Calculated properties

[harmonic transition-state theory on r²SCAN+rVV10//rev-vdW-DF2] reaction Al(CH3)2* + TaCl5* → Al(CH3)2Cl* + TaCl4* on the Al-terminated Al3Ta(110) surface (remark: the same calculation in rev-vdW-DF2 missed its lab check on barriers; the program warned about an electronic state): log10(k_rev/s⁻¹) at 300 °C, per site at unit coverages = -1.3
[PBEsol] Ba3Al5 (P63/mmc), r2SCAN structure: ρ₀λ product along a (constant mean free path approximation) = 43.2 ×10⁻¹⁶ Ω m², resistivity–mean free path product for transport along c, constant-λ approximation = 24.5 ×10⁻¹⁶ Ω m², ρ0λ from the directionally averaged conductivity in the constant-mean-free-path approximation = 34.5 ×10⁻¹⁶ Ω m²
[r²SCAN + Boltzmann transport with a constant mean free path] Lu5 Pb3 (P63/mcm), r2SCAN structure (remark: this method missed its lab check): apparent Hall density at T = 295 K based on the magnitude of the average RH = 1.09 ×10²² cm⁻³, μH/λ at 295 K (mean free path λ in nm) = 1.38 cm² V⁻¹ s⁻¹
[r2SCAN] heavily tellurium-doped germanium (Fd-3m, 3.12% of sites substituted, 1.4×10²¹ cm⁻³), periodic array of neutral dopants, at the undoped r2SCAN lattice, no spin-orbit coupling, conduction band edge taken at L (remark: not checked against measurements): dopant-induced shift of the lowest CBM sublevel = -0.483 eV, lowest-sublevel spectral weight of the split conduction band minimum (CBM) = 23 %, E(2nd-lowest split CBM level, doped) − E_CBM(undoped) = -0.090 eV, unfolding weight of the second CBM sublevel in order of increasing energy = 74 %
[HSE06 ΔSCF] HfO2 on InGaZnO4 (both amorphous), Zn atom (bonded to 5 O at 1.96 to 2.27 Å; 2.7 Å from the defect's centre; 0.3 Å into the amorphous InGaZnO4 from the interface) at an O vacancy with added H (charge +3; 0.2 Å into the amorphous InGaZnO4 from the interface) in a stack (remark: atoms' shifts narrowly missed their lab check; one small model of the interface; includes a wider rearrangement of the stack; atoms move off their sites; the passivant doesn't stay bonded at the defect): ΔBE (Zn 2p, same atom, with defect minus without) = 0.20 eV
[DD-PBE0] O-site N dopant in a-InGaZnO4, at an O site originally bonded to Ga at 1.85 Å, Zn at 2.05 Å, In at 2.16 Å, In at 2.55 Å, Fermi level at the conduction band minimum, against ½N2 and ½O2 (remark: a learned potential made the glass; not checked against measurements, and a related check on crystals missed; one site in one model): formation energy of the defect in the +1 charge state = 5.94 eV, formation energy of the defect in the -1 charge state = 3.45 eV
[r2SCAN] CsCl-type RuGa (remark: not checked against measurements): total EPC strength λ = 0.491, transport lambda from the Eliashberg transport spectral function, 2∫α²_trF(ω)/ω dω = 0.561, ωln (log-averaged phonon frequency) = 14.8 meV
[r²SCAN+rVV10//rev-vdW-DF2] reaction 11/4 IrSi(s) + IrF6(g) → 5/4 Ir3Si(s) + 3/2 SiF4(g) (remark: this method missed its lab check, putting depositions too far uphill): ZPE-uncorrected reaction energy (electronic energies only) = -11.94 eV, Gibbs reaction energy at 200 °C, all gases at 1 bar each = -12.20 eV, Gibbs reaction energy at 300 °C, all gases at 1 bar each = -12.26 eV, Gibbs reaction energy at 400 °C, all gases at 1 bar each = -12.31 eV